DFT results

According to r²SCAN-D4/SMD//B3LYP-D4, Ga–O bond cleavage in GaCl2(H2O)-OGa(OH)2(H2O) (a cluster model of Ga2O3) by HF2⁻ in aqueous solution (3 additional explicit water molecules, 1 M etchant, pathway in which the metal first binds the incoming group) (remark: this method missed its lab check; the change with temperature is unreliable; another path, with a much lower barrier, may be taken instead; the metal has fewer neighbors than in many solids, so may react far more easily than its film; the metal may hold too few waters; ωB97M-V's barriers on metals are below measured ones; forms with a further bridge, which can be much lower, were left out) has a log10 k (Eyring, per bond, k in s⁻¹, 80 °C, 1 M etchant) of 8.6. At the ωB97M-V/C-PCM//B3LYP-D4 level, the oxidative attack of aqueous H2O2, accompanied by the F⁻ ion, on the Ge–Si bond of the SiGe model cluster Ge(OH)3-SiH3 (extra explicit H2O: 3, etchant: 1 M and preassociated, oxidation: multistep) (remark: this method missed its lab check; the change with temperature is unreliable; B3LYP-D4 and ωB97M-V disagree, so the saddle may be misplaced; ωB97M-V's barriers for Ge and SiGe are far above those from measured etch rates) shows a log10 of the Eyring rate constant per bond (s⁻¹) at 80 °C and 1 M preassociated etchant of -1.1.